DFT results

crystal, case, functional, remark, E_ads of the molecule (negative = bound) [eV]
"methylated a-SiO2 representing SiOCH, with surface densities of 2.8 nm⁻² for Si-CH3 and 1.4 nm⁻² for OH", "chlorotrimethylsilane adsorbed, 1.45 nm² supercell", HSE06-D3(BJ)//r2SCAN+rVV10, not checked against measurements; one patch of a glass that a learned potential made; the slab may have a lower form, -0.73